Simulation summary

BiAsSe₃, neutral Vac_Se center (next to 3 As) in a sheet, supercell size: 45 atoms | hybrid DFT (HSE06) (remark: doubtful) | vacuum work function 4.41 eV
Cu₄Al (P3̄m1) | DFT (r2SCAN) | formation energy -0.03 eV per atom